- Zr4BN3 [R-3m, No. 166]: r²SCAN+rVV10 net moment 0.00 μB per atom
- lautite (CuAsS): r2SCAN shear modulus 35 GPa, Young's modulus 90 GPa